First-principles data

compound; space group; theory; mean electron effective mass [m_e]
Tl3LaPu2Se6; C2/m; r²SCAN+rVV10; 25.00
ThSe2Cl2; C2/m; r²SCAN+rVV10; 0.47
PuO2Cl2; Pnma; r2SCAN; 31.00
MgCa2BaSi2O8; P-3m1; r2SCAN; 0.46